First-principles data

Calculations on an In atom (bonded to 4 O; 3.57 Å from the defect) at an O vacancy (charge 0; the missing O was bonded to 3 In; nearest metals In at 1.8 Å, In at 2.0 Å, In at 2.0 Å, Ga at 3.2 Å and In at 3.6 Å) in a-InGaO (In:Ga = 1:1) with r2SCAN (remark: such values missed their lab check, which had only other elements; a learned potential made the glass; the sign means little, as η is near 1) yield a quadrupole coupling C_Q of ¹¹⁵In of 286 MHz and a field-gradient asymmetry η of 0.95. Calculations on an In atom (bonded to 6 O; 3.83 Å from the defect) at an O vacancy (charge +2; the missing O was bonded to 3 In; nearest metals In at 2.1 Å, In at 2.4 Å, In at 2.5 Å, Ga at 3.1 Å and Zn at 3.5 Å) in amorphous In-Ga-Zn oxide (In:Ga:Zn = 5:1:3) with r2SCAN (remark: such values missed their lab check, which had only other elements; a learned potential made the glass) yield a quadrupole coupling C_Q of ¹¹⁵In of -270 MHz and a field-gradient asymmetry η of 0.68. Calculations on an In atom (bonded to 6 O at 2.11 to 2.18 Å) in a-InGaO (In:Ga = 2:1) (defect-free, quenched sample 2) with LAK on r²SCAN geometries (remark: such values missed their lab check, which had only other elements; a learned potential made the glass) yield a quadrupole coupling C_Q of ¹¹⁵In of 114 MHz. Calculations on an In atom (neighbours O at 2.08, 2.10, 2.12 and 2.12 Å; H at 1.82 Å; nearest metal In at 3.08 Å; 1.82 Å from the defect) at interstitial H (charge -1; as H on metal; nearest metals In at 1.8 Å, In at 1.9 Å, Zn at 2.2 Å, Zn at 2.9 Å and Zn at 3.2 Å) in amorphous mixed oxide of indium, gallium and zinc in the atomic proportions 1:1:2 with HSE06 on r²SCAN geometries (remark: such values missed their lab check, which had only other elements; a learned potential made the glass; usually not the lowest form at this charge; includes a lasting rearrangement of the glass; the sign means little, as η is near 1) yield a quadrupole coupling C_Q of ¹¹⁵In of 129 MHz and a field-gradient asymmetry η of 0.90. With HSE06 on r²SCAN geometries, we obtain for an In atom (bonded to 5 O and 1 H; to 6 O without the defect; 1.90 Å from the defect) at an O vacancy holding one H (charge +1; as H on metal; the missing O was bonded to 3 In and 1 Zn; nearest metals In at 2.1 Å, In at 2.3 Å, Zn at 2.4 Å, In at 2.7 Å and Zn at 3.1 Å) in amorphous mixed oxide of indium, gallium and zinc in the atomic proportions 4:2:3 (remark: such values missed their lab check, which had only other elements; a learned potential made the glass) a quadrupole coupling C_Q of ¹¹⁵In of -120 MHz. With HSE06 on r²SCAN geometries, we obtain for an In atom (bonded to 6 O at 2.12 to 2.40 Å) in amorphous In2O3 (defect-free, quenched sample 4) (remark: such values missed their lab check, which had only other elements; a learned potential made the glass) a quadrupole coupling C_Q of ¹¹⁵In of 288 MHz. With r2SCAN, we obtain for an In atom (bonded to 5 O at 2.04 to 2.33 Å) in amorphous mixed oxide of indium, gallium and zinc in the atomic proportions 2:2:1 (defect-free, quenched sample 6) (remark: such values missed their lab check, which had only other elements; a learned potential made the glass) a quadrupole coupling C_Q of ¹¹⁵In of -232 MHz and a field-gradient asymmetry η of 0.44. With r²SCAN with semicore states, we obtain for an In atom (bonded to 5 O at 2.09 to 2.23 Å) in a-InZnO (In:Zn = 1:3) (defect-free, quenched sample 2) (remark: such values missed their lab check, which had only other elements; a learned potential made the glass) a quadrupole coupling C_Q of ¹¹⁵In of 296 MHz. With r2SCAN, we obtain for an In atom (bonded to 5 O; 3.90 Å from the defect) at interstitial H (charge -1; as H on metal; nearest metals Zn at 1.6 Å, Zn at 1.8 Å, In at 2.7 Å, Zn at 3.2 Å and Zn at 3.6 Å) in amorphous phase of InGaZnO₄ (270 K/ps quench) (remark: such values missed their lab check, which had only other elements; a learned potential made the glass; the structure isn't a minimum in HSE06; usually not the lowest form at this charge) a quadrupole coupling C_Q of ¹¹⁵In of -232 MHz and a field-gradient asymmetry η of 0.38. Calculations on an In atom (bonded to 6 O; 3.31 Å from the defect) at interstitial H (charge -1; as a hydroxyl; nearest metals Zn at 2.6 Å, Ga at 2.6 Å, In at 2.8 Å, Ga at 2.9 Å and Zn at 3.3 Å) in amorphous mixed oxide of indium, gallium and zinc in the atomic proportions 3:2:1 with r2SCAN (remark: such values missed their lab check, which had only other elements; a learned potential made the glass; metals trap two of the electrons, and in HSE06 such forms are almost never as stable as charge +1; includes a lasting rearrangement of the glass) yield a quadrupole coupling C_Q of ¹¹⁵In of -387 MHz and a field-gradient asymmetry η of 0.84. With LAK on r²SCAN geometries, we obtain for an In atom (bonded to 6 O; 2.42 Å from the defect) at interstitial H (charge +1; as a hydroxyl; nearest metals In at 2.4 Å, In at 2.5 Å, In at 2.6 Å, Ga at 3.1 Å and In at 3.1 Å) in amorphous mixed oxide of indium, gallium and zinc in the atomic proportions 3:1:1 (remark: such values missed their lab check, which had only other elements; a learned potential made the glass; the sign means little, as η is near 1) a quadrupole coupling C_Q of ¹¹⁵In of 126 MHz. Calculations on an In atom (bonded to 6 O; 3.25 Å from the defect) at an O vacancy (charge +2; the missing O was bonded to 3 In; nearest metals In at 2.2 Å, In at 2.2 Å, In at 2.8 Å, In at 3.3 Å and In at 3.6 Å) in amorphous In-Zn oxide (In:Zn = 2:1) with LAK on r²SCAN geometries (remark: such values missed their lab check, which had only other elements; a learned potential made the glass; includes a lasting rearrangement of the glass) yield a quadrupole coupling C_Q of ¹¹⁵In of -227 MHz. With LAK on r²SCAN geometries, we obtain for an In atom (bonded to 5 O; 3.19 Å from the defect) at an O vacancy (charge +2; the missing O was bonded to 2 In and 1 Ga; nearest metals In at 2.1 Å, In at 2.2 Å, Ga at 2.2 Å, In at 3.2 Å and In at 3.9 Å) in amorphous mixed oxide of indium, gallium and zinc in the atomic proportions 4:1:1 (remark: such values missed their lab check, which had only other elements; a learned potential made the glass) a quadrupole coupling C_Q of ¹¹⁵In of 183 MHz. With r2SCAN, we obtain for an In atom (bonded to 4 O and 1 H; to 5 O without the defect; 1.87 Å from the defect) at an O vacancy holding one H (charge +1; as H on metal; the missing O was bonded to 1 In, 1 Ga and 2 Zn; nearest metals Ga at 1.8 Å, Zn at 2.0 Å, In at 2.1 Å, Zn at 2.7 Å and Zn at 3.0 Å) in amorphous In-Ga-Zn oxide (In:Ga:Zn = 5:1:6) (remark: such values missed their lab check, which had only other elements; a learned potential made the glass) a quadrupole coupling C_Q of ¹¹⁵In of -172 MHz and a field-gradient asymmetry η of 0.86. Calculations on an In atom (with a share of the trapped electrons; neighbours O at 2.12, 2.16 and 2.19 Å; nearest metal Zn at 2.78 Å; 2.99 Å from the defect) at interstitial H (charge -1; as a hydroxyl; nearest metals Zn at 2.5 Å, In at 2.6 Å, In at 2.8 Å, In at 2.9 Å and In at 2.9 Å) in a-InZnO (In:Zn = 5:1) with LAK on r²SCAN geometries (remark: such values missed their lab check, which had only other elements; a learned potential made the glass; it may ionize in a larger cell; metals trap two of the electrons, and in HSE06 such forms are almost never as stable as charge +1; includes a lasting rearrangement of the glass) yield a quadrupole coupling C_Q of ¹¹⁵In of -266 MHz and a field-gradient asymmetry η of 0.12. With r2SCAN, we obtain for an In atom (neighbours O at 2.07, 2.22, 2.26, 2.29 and 2.30 Å; H at 1.81 Å; nearest metal In at 3.14 Å; 1.81 Å from the defect) at an O vacancy holding two H (charge 0; as two H on metals; the missing O was bonded to 4 In; nearest metals In at 2.1 Å, In at 2.2 Å, In at 2.3 Å, In at 2.3 Å and In at 3.4 Å) in amorphous mixed oxide of indium, gallium and zinc in the atomic proportions 10:1:1 (remark: such values missed their lab check, which had only other elements; a learned potential made the glass) a quadrupole coupling C_Q of ¹¹⁵In of -311 MHz and a field-gradient asymmetry η of 0.59. With HSE06 on r²SCAN geometries, we obtain for an In atom (bonded to 6 O; to 5 O without the defect; 3.97 Å from the defect) at an O vacancy (charge +2; the missing O was bonded to 1 In, 2 Ga and 1 Zn; nearest metals Zn at 2.0 Å, In at 2.1 Å, Ga at 2.2 Å, Ga at 2.3 Å and In at 3.7 Å) in amorphous In-Ga-Zn oxide (In:Ga:Zn = 3:1:2) (remark: such values missed their lab check, which had only other elements; a learned potential made the glass; includes a lasting rearrangement of the glass) a quadrupole coupling C_Q of ¹¹⁵In of -436 MHz. Calculations on an In atom (with a share of the trapped electrons; neighbours O at 2.08, 2.13 and 2.26 Å; nearest metal Ga at 2.59 Å; 3.59 Å from the defect) at interstitial H (charge -1; as a hydroxyl; nearest metals In at 2.6 Å, In at 2.7 Å, Ga at 2.9 Å, Ga at 3.0 Å and Ga at 3.2 Å) in amorphous In-Ga oxide (In:Ga = 1:2) with LAK on r²SCAN geometries (remark: such values missed their lab check, which had only other elements; a learned potential made the glass; metals trap two of the electrons, and in HSE06 such forms are almost never as stable as charge +1; includes a lasting rearrangement of the glass) yield a quadrupole coupling C_Q of ¹¹⁵In of -436 MHz and a field-gradient asymmetry η of 0.37. With r2SCAN, we obtain for an In atom (bonded to 5 O; to 6 O without the defect; 2.38 Å from the defect) at an O vacancy (charge +2; the missing O was bonded to 3 In and 1 Zn; nearest metals Zn at 2.1 Å, In at 2.4 Å, In at 2.6 Å, In at 2.7 Å and Zn at 2.8 Å) in a-InZnO (In:Zn = 1:1) (remark: such values missed their lab check, which had only other elements; a learned potential made the glass) a quadrupole coupling C_Q of ¹¹⁵In of -123 MHz and a field-gradient asymmetry η of 0.65. With r2SCAN, we obtain for an In atom (bonded to 5 O; 2.83 Å from the defect) at interstitial H (charge -1; as H on metal; nearest metals Ga at 1.7 Å, In at 2.3 Å, Ga at 2.5 Å, In at 2.8 Å and In at 3.1 Å) in a-InGaO (In:Ga = 1:5) (remark: such values missed their lab check, which had only other elements; a learned potential made the glass; usually not the lowest form at this charge) a quadrupole coupling C_Q of ¹¹⁵In of 320 MHz and a field-gradient asymmetry η of 0.29. With r2SCAN, we obtain for an In atom (bonded to 6 O; 3.86 Å from the defect) at interstitial H (charge -1; as H on metal; nearest metals In at 1.8 Å, Zn at 2.2 Å, Zn at 2.9 Å, Zn at 2.9 Å and Ga at 3.1 Å) in amorphous mixed oxide of indium, gallium and zinc in the atomic proportions 1:3:2 (remark: such values missed their lab check, which had only other elements; a learned potential made the glass; usually not the lowest form at this charge; includes a lasting rearrangement of the glass; the sign means little, as η is near 1) a quadrupole coupling C_Q of ¹¹⁵In of -159 MHz and a field-gradient asymmetry η of 0.96. Calculations on an In atom (bonded to 6 O; 3.31 Å from the defect) at an O vacancy holding two H (charge 0; as two H on metals; the missing O was bonded to 2 In, 1 Ga and 1 Zn; nearest metals Zn at 1.9 Å, In at 2.2 Å, Ga at 2.3 Å, In at 2.6 Å and Zn at 3.1 Å) in amorphous mixed oxide of indium, gallium and zinc in the atomic proportions 2:1:2 with r2SCAN (remark: such values missed their lab check, which had only other elements; a learned potential made the glass; includes a lasting rearrangement of the glass) yield a quadrupole coupling C_Q of ¹¹⁵In of -139 MHz and a field-gradient asymmetry η of 0.85.